{"compound": "Rb₂PdS₂", "space_group": "Immm, orthorhombic", "method": "r2SCAN+D3(BJ)", "electron band mass [mₑ]": 0.85}
{"compound": "InGa₃Al₂P₆", "space_group": "Pmm2, orthorhombic", "method": "TASK", "remark": "doubtful", "electron band mass [mₑ]": 0.31}
{"compound": "ordered Lu₂Te₁.₅S₁.₅", "space_group": "Pm, monoclinic", "method": "r²SCAN", "electron band mass [mₑ]": 0.48}
{"compound": "ordered Sn₀.₂₅Ge₀.₁₂₅Si₀.₆₂₅", "space_group": "Cmm2, orthorhombic", "method": "LDA", "remark": "doubtful: the gap is so narrow that the bands may be inverted", "electron band mass [mₑ]": 0.65}
{"compound": "CsRb₅OTe₂", "space_group": "Cm, monoclinic", "method": "GGA-PBEsol", "electron band mass [mₑ]": 0.26}
{"compound": "LiTiPtTl", "space_group": "F-43m", "method": "mBJ", "electron band mass [mₑ]": 2.68}
{"compound": "SrNiSeO₆", "space_group": "P312, trigonal", "method": "r²SCAN", "electron band mass [mₑ]": 2.29}
{"compound": "CsRbPbBrI₃", "space_group": "Imm2, orthorhombic", "method": "r2SCAN+SOC", "electron band mass [mₑ]": 0.20}
{"compound": "InGaAlAs₃", "space_group": "Pmm2, orthorhombic", "method": "GGA-PBEsol", "electron band mass [mₑ]": 0.04}
{"compound": "ThSe₂Cl₂", "space_group": "C2/m, monoclinic", "method": "r2SCAN+rVV10", "electron band mass [mₑ]": 0.45}
{"compound": "Al3P2As", "space_group": "Imm2", "method": "r²SCAN", "remark": "doubtful", "electron band mass [mₑ]": 0.32}
{"compound": "SnSi₅C₆", "space_group": "P3m1, trigonal", "method": "rev-vdW-DF2", "electron band mass [mₑ]": 0.46}